Computed values

crystal, space group, method, remark, hole mass (harmonic mean over directions) [m_e]
hexagonal TiSiO4, P6_3mc, BEEF-vdW, doubtful, 1.862
monoclinic CsTaCl6, C2/m, vdW-DF-C09, doubtful: it relaxed to a cell whose proportions differ from the given one's by over 8%, 1.321